Simulation summary

* the reaction Al(CH3)F* → Al(CH3)* + F* on Al-terminated Al3Ti(110): harmonic transition-state theory on optB88-vdW//rev-vdW-DF2 (remark: the same calculation in rev-vdW-DF2 missed its lab check on barriers) log10(kf/s⁻¹) at 200 °C 7.7, log10(kf/s⁻¹) at 300 °C 8.6, log10(kf/s⁻¹) at 400 °C 9.3, common logarithm of the rate constant of the back reaction in s⁻¹ per site, at 300 °C and unit coverages 12.1
* the reaction CH3CH2C* → CH3CHC* + H* on Ru(10-15): harmonic transition-state theory on optB88-vdW//rev-vdW-DF2 (remark: the same calculation in rev-vdW-DF2 missed its lab check on barriers) log10(kf/s⁻¹) at 200 °C 9.1, log10(kf/s⁻¹) at 300 °C 9.7, log10(kf/s⁻¹) at 400 °C 10.1, common logarithm of the rate constant of the back reaction in s⁻¹ per site, at 300 °C and unit coverages 5.9
* formation of Hacac* and Co(acac)* from Co(acac)2* and H* on Co(0001), Hacac: acetylacetone (enol), acac: acetylacetonate: harmonic transition-state theory on RPBE//rev-vdW-DF2 (remark: only an estimate, as no saddle converged) log10 of the forward rate coefficient in s⁻¹ per surface site at 200 °C, for unit coverages of the reactants -0.5, log10 of the forward rate coefficient in s⁻¹ per surface site at 300 °C, for unit coverages of the reactants 2.2, log10 of the forward rate coefficient in s⁻¹ per surface site at 400 °C, for unit coverages of the reactants 4.1, common logarithm of the rate constant of the back reaction in s⁻¹ per site, at 300 °C and unit coverages 6.9
* CH4* → CH3* + H* over Rh(111) with a CH3 precoverage of 7.9 per nm², 1.01 nm² cell: harmonic transition-state theory on RPBE//rev-vdW-DF2 (remark: the barrier may be too high, as the path starts above the reactants' lowest state; the layer rearranges into a higher form than its reference, and a lower one may exist; the search may have missed a lower arrangement of the layer) log10(kf/s⁻¹) at 200 °C -12.7, log10(kf/s⁻¹) at 300 °C -8.8, log10(kf/s⁻¹) at 400 °C -6.1, log10 of the reactive uptake coefficient at 300 °C, excluding site blocking by the layer -21.9
* hydrogen loss from adsorbed NH2 (NH2* → NH* + H*) on the Ni/Si-terminated NiSi(010) slab with bulk axes b < a < c: harmonic transition-state theory on optB88-vdW//rev-vdW-DF2 (remark: the same calculation in rev-vdW-DF2 missed its lab check on barriers) log10(kf/s⁻¹) at 200 °C 3.6, log10(kf/s⁻¹) at 300 °C 5.3, log10(kf/s⁻¹) at 400 °C 6.5, common logarithm of the rate constant of the back reaction in s⁻¹ per site, at 300 °C and unit coverages 1.4
* splitting of Mo(CH3)F4* into co-products MoF4* and CH3* on the (110) face of molybdenum: harmonic transition-state theory on RPBE//rev-vdW-DF2 log10(kf/s⁻¹) at 200 °C 5.1, log10(kf/s⁻¹) at 300 °C 6.5, log10(kf/s⁻¹) at 400 °C 7.5, common logarithm of the rate constant of the back reaction in s⁻¹ per site, at 300 °C and unit coverages 0.3
* dissociation of SiClF* into SiCl* and F* on Si-terminated hexagonal MoSi2(10-11): harmonic transition-state theory on optB88-vdW//rev-vdW-DF2 (remark: the same calculation in rev-vdW-DF2 missed its lab check on barriers) log10(kf/s⁻¹) at 200 °C 7.9, log10(kf/s⁻¹) at 300 °C 8.6, log10(kf/s⁻¹) at 400 °C 9.1, common logarithm of the rate constant of the back reaction in s⁻¹ per site, at 300 °C and unit coverages 8.8
* SiH2I2* dissociation to SiHI2* + H* on Si-terminated RhSi(011), a MnP-type structure indexed with b < a < c: harmonic transition-state theory on r2SCAN+rVV10//rev-vdW-DF2 (remark: the same calculation in rev-vdW-DF2 missed its lab check on barriers; it probably has a faster way to split; the saddle is mainly another motion than the bond's breaking) log10(kf/s⁻¹) at 200 °C 11.9, log10(kf/s⁻¹) at 300 °C 12.0, log10(kf/s⁻¹) at 400 °C 12.1, common logarithm of the rate constant of the back reaction in s⁻¹ per site, at 300 °C and unit coverages -1.2, reactive sticking coefficient at 300 °C (log10) 0.0
* loss of one H atom from adsorbed CH3CH(CH3)OH to the W(110) surface, leaving CH3C(CH3)OH* and H*: harmonic transition-state theory on optB88-vdW//rev-vdW-DF2 (remark: the same calculation in rev-vdW-DF2 missed its lab check on barriers) log10(kf/s⁻¹) at 200 °C 3.7, log10(kf/s⁻¹) at 300 °C 5.2, log10(kf/s⁻¹) at 400 °C 6.3, common logarithm of the rate constant of the back reaction in s⁻¹ per site, at 300 °C and unit coverages 2.9, reactive sticking coefficient at 300 °C (log10) -2.2
* the reaction SiClI* → SiCl* + I* on Ru/Si-terminated CsCl-type RuSi(110): harmonic transition-state theory on rev-vdW-DF2 (remark: this method missed its lab check on barriers) log10(kf/s⁻¹) at 200 °C 11.8, log10(kf/s⁻¹) at 300 °C 11.9, log10(kf/s⁻¹) at 400 °C 11.9, common logarithm of the rate constant of the back reaction in s⁻¹ per site, at 300 °C and unit coverages 8.1
* the reaction CH2OH* → HCHO* + H* on Si/Ti-terminated C54-TiSi2(131) (axes a < b < c): harmonic transition-state theory on r2SCAN+rVV10//rev-vdW-DF2 (remark: the same calculation in rev-vdW-DF2 missed its lab check on barriers) log10(kf/s⁻¹) at 200 °C 8.1, log10(kf/s⁻¹) at 300 °C 8.8, log10(kf/s⁻¹) at 400 °C 9.3, common logarithm of the rate constant of the back reaction in s⁻¹ per site, at 300 °C and unit coverages 3.1
* the reaction CHCC* → CH* + C2* on Al-terminated Al3Ta(110): harmonic transition-state theory on r2SCAN+rVV10//rev-vdW-DF2 (remark: the same calculation in rev-vdW-DF2 missed its lab check on barriers) log10(kf/s⁻¹) at 200 °C -8.3, log10(kf/s⁻¹) at 300 °C -4.5, log10(kf/s⁻¹) at 400 °C -1.9, common logarithm of the rate constant of the back reaction in s⁻¹ per site, at 300 °C and unit coverages 8.0
* cleavage of adsorbed CNH2 into NH2* and C* at the PtSi(011) surface terminated by Si atoms (Miller indices for b < a < c): harmonic transition-state theory on r2SCAN+rVV10//rev-vdW-DF2 (remark: the same calculation in rev-vdW-DF2 missed its lab check on barriers; the surface itself rearranges; a much lower path may exist) log10(kf/s⁻¹) at 200 °C -6.0, log10(kf/s⁻¹) at 300 °C -2.8, log10(kf/s⁻¹) at 400 °C -0.5, common logarithm of the rate constant of the back reaction in s⁻¹ per site, at 300 °C and unit coverages -3.6
* surface reaction H2(ad) → 2 H(ad) on Ir(111) with coadsorbed CO (5.8 nm⁻²), 1.03 nm² cell: harmonic transition-state theory on rev-vdW-DF2 (remark: this method missed its lab check on clean surfaces' barriers; the saddle is mainly another motion than the bond's breaking) log10(kf/s⁻¹) at 200 °C 10.7, log10(kf/s⁻¹) at 300 °C 10.9, log10(kf/s⁻¹) at 400 °C 11.1, common logarithm of the rate constant of the back reaction in s⁻¹ per site, at 300 °C and unit coverages 7.0, log10 of the reactive uptake coefficient at 300 °C, excluding site blocking by the layer -1.2
* COOH* → CO2* + H* on the Si-terminated Mo5Si3(110) surface: harmonic transition-state theory on rev-vdW-DF2 (remark: this method missed its lab check on barriers) log10(kf/s⁻¹) at 200 °C 5.1, log10(kf/s⁻¹) at 300 °C 6.5, log10(kf/s⁻¹) at 400 °C 7.4, common logarithm of the rate constant of the back reaction in s⁻¹ per site, at 300 °C and unit coverages 3.0
* reaction Mo((CH3)3CN)2(HN(CH3)2)(NH)* → Mo((CH3)3CN)2(NH)* + HN(CH3)2* on Mo/N-terminated β-Mo2N(001): harmonic transition-state theory on RPBE//rev-vdW-DF2 log10(kf/s⁻¹) at 200 °C 10.8, log10(kf/s⁻¹) at 300 °C 11.2, log10(kf/s⁻¹) at 400 °C 11.5, common logarithm of the rate constant of the back reaction in s⁻¹ per site, at 300 °C and unit coverages 1.7
* reaction SiClI* → SiCl* + I* on Si-terminated ZrSi2(021) (axes c < a < b): harmonic transition-state theory on optB88-vdW//rev-vdW-DF2 (remark: the same calculation in rev-vdW-DF2 missed its lab check on barriers) log10(kf/s⁻¹) at 200 °C 10.7, log10(kf/s⁻¹) at 300 °C 11.1, log10(kf/s⁻¹) at 400 °C 11.3, common logarithm of the rate constant of the back reaction in s⁻¹ per site, at 300 °C and unit coverages 2.8
* reaction Ta(N(CH3)2)4(NH)* → Ta(N(CH3)2)4N* + H* on N-terminated ε-TaN(10-11): harmonic transition-state theory on optB88-vdW//rev-vdW-DF2 (remark: the same calculation in rev-vdW-DF2 missed its lab check on barriers) log10(kf/s⁻¹) at 200 °C 6.5, log10(kf/s⁻¹) at 300 °C 7.6, log10(kf/s⁻¹) at 400 °C 8.4, common logarithm of the rate constant of the back reaction in s⁻¹ per site, at 300 °C and unit coverages -1.5
* the reaction CH3CHCH2* → CH2CHCH2* + H* on Co/Si-terminated CoSi(100): harmonic transition-state theory on r2SCAN+rVV10//rev-vdW-DF2 (remark: the same calculation in rev-vdW-DF2 missed its lab check on barriers; the slab's lower magnetic state isn't used) log10(kf/s⁻¹) at 200 °C 7.7, log10(kf/s⁻¹) at 300 °C 8.5, log10(kf/s⁻¹) at 400 °C 9.0, common logarithm of the rate constant of the back reaction in s⁻¹ per site, at 300 °C and unit coverages 8.6, reactive sticking coefficient at 300 °C (log10) 0.0
* CH3CH(ads) → CH3(ads) + CH(ads) on mixed-terminated (Al/Rh) RhAl(110): harmonic transition-state theory on rev-vdW-DF2 (remark: this method missed its lab check on barriers) log10(kf/s⁻¹) at 200 °C -0.8, log10(kf/s⁻¹) at 300 °C 1.7, log10(kf/s⁻¹) at 400 °C 3.4, common logarithm of the rate constant of the back reaction in s⁻¹ per site, at 300 °C and unit coverages 4.6
* the reaction CHCHCCH* → C2H2* + CHC* on Si-terminated IrSi(011) (axes b < a < c): harmonic transition-state theory on r2SCAN+rVV10//rev-vdW-DF2 (remark: the same calculation in rev-vdW-DF2 missed its lab check on barriers) log10(kf/s⁻¹) at 200 °C -10.3, log10(kf/s⁻¹) at 300 °C -6.1, log10(kf/s⁻¹) at 400 °C -3.2, common logarithm of the rate constant of the back reaction in s⁻¹ per site, at 300 °C and unit coverages -0.4
* the reaction AlClI3* → AlI3* + Cl* on Al/Ir-terminated IrAl(110): harmonic transition-state theory on rev-vdW-DF2 (remark: this method missed its lab check on barriers; a bond is so stretched that an adsorbate may be little more than its pieces; the path may rise further; the barrier may be far too high, as the path may not begin at the reactant's lowest pose; only an estimate, as no saddle converged) log10(kf/s⁻¹) at 200 °C -3.0, log10(kf/s⁻¹) at 300 °C -0.4, log10(kf/s⁻¹) at 400 °C 1.5
* the reaction C2H6* → 2 CH3* on Si-terminated HfSi(210) (axes b < c < a): harmonic transition-state theory on optB88-vdW//rev-vdW-DF2 (remark: the same calculation in rev-vdW-DF2 missed its lab check on barriers) log10(kf/s⁻¹) at 200 °C -14.3, log10(kf/s⁻¹) at 300 °C -9.7, log10(kf/s⁻¹) at 400 °C -6.4, common logarithm of the rate constant of the back reaction in s⁻¹ per site, at 300 °C and unit coverages -2.3, reactive sticking coefficient at 300 °C (log10) -20.9
* surface reaction CCCHCHO(ads) + O(ads) → CCCHCO(ads) + OH(ads) on Cu(111): harmonic transition-state theory on optB88-vdW//rev-vdW-DF2 (remark: the same calculation in rev-vdW-DF2 missed its lab check on barriers) log10 of the forward rate coefficient in s⁻¹ per surface site at 200 °C, for unit coverages of the reactants -2.0, log10 of the forward rate coefficient in s⁻¹ per surface site at 300 °C, for unit coverages of the reactants 0.6, log10 of the forward rate coefficient in s⁻¹ per surface site at 400 °C, for unit coverages of the reactants 2.4, common logarithm of the rate constant of the back reaction in s⁻¹ per site, at 300 °C and unit coverages 3.1